First-principles data

According to DFT-r2SCAN, Cd2Mg2SeTe3 in R3m has an average volume per atom of 33 Å3/atom.

At the optB88-vdW level, L10 TiAl (-3% [001] uniaxial strain) shows an average volume per atom of 16 Å3/atom.

According to DFT-HSE06, LaAl in P63/mmc has an average volume per atom of 27 Å3/atom.

According to DFT-PBEsol, CdZnSSe in Pmm2 ((001) biaxial strain, ε = -1.2%) has an average volume per atom of 23 Å3/atom.

According to DFT-r2SCAN, In2Ga3P3As2 in R3m has an average volume per atom of 23 Å3/atom.

According to SevenNet-l3i5 (machine-learned potential), Ba2CoZnN in P4/mmm has an average volume per atom of 25 Å3/atom.

At the DFT-r2SCAN level, InGa3AsSb3 in Cm (at a pressure of 1.5 GPa) shows an average volume per atom of 23 Å3/atom.

According to optB88-vdW, BaCuSn3 in I4mm (-0.5% biaxial strain in the (100) plane) has an average volume per atom of 28 Å3/atom.